DFT results

With PBEsol on r2SCAN+rVV10 geometries, we obtain for a vacuum-separated HfO₂ (-111) slab containing 6 cation layers and constructed from the monoclinic structure (space group P21/c) (bare, doped with 1 Al for Hf and 1 interstitial H per 44 Å² cell, dopants in the middle layers) (remark: not checked against measurements) an energy of solution of aluminum from corundum and H₂O, forming monoclinic HfO₂ of 1.049 eV per Al and a magnitude of the change in the vacuum-level step ΔE_vac due to doping of 0.24 eV.